{"formula": "trigonal CaMg₂S₃", "sg": "P-3m1, no. 164", "xc": "r²SCAN", "mean Ca on-site force constant [N/m]": 107, "mean Mg on-site force constant [N/m]": 68, "mean S on-site force constant [N/m]": 104}
{"formula": "hexagonal Ti", "sg": "P6/mmm, no. 191", "case": "temp. 600 K", "xc": "r²SCAN", "median group speed of heat-carrying modes in the direction of best heat conduction [km s⁻¹]": 3.1, "median phonon lifetime (heat-carrying modes, κ_max direction) [ps]": 4.0}
{"formula": "cubic Mg₃BiN", "sg": "Pm-3m, no. 221", "case": "holes", "xc": "r²SCAN + spin-orbit coupling", "remark": "The undoped crystal's own electrons and holes change the coefficient by 10 μV/K or more up to 10¹⁸ per cm³ at 900 K, and the second set's often at heavier doping and lower temperature too. Those values hang on the gap, and on giving electrons and holes the same relaxation time. r2SCAN usually makes a gap too narrow. HSE06 gives these bands a gap of 0.80 eV", "S (900 K, doping 1e+18 cm⁻³) [μV/K]": 296, "S (900 K, doping 1e+19 cm⁻³) [μV/K]": 343, "S (900 K, doping 1e+20 cm⁻³) [μV/K]": 170, "S (900 K, doping 1e+21 cm⁻³) [μV/K]": 76}
{"formula": "rhombohedral ScSbSe₃", "sg": "R3m, no. 160", "case": "temp. 600 K", "xc": "r²SCAN+rVV10", "a-axis lattice thermal conductivity of a single 100 nm grain [W/m-K]": 1.6, "grain-interior phonon thermal conductivity parallel to b at 100 nm grain size [W/m-K]": 1.6, "phonon thermal conductivity in the c direction inside one 100 nm grain [W/m-K]": 0.41}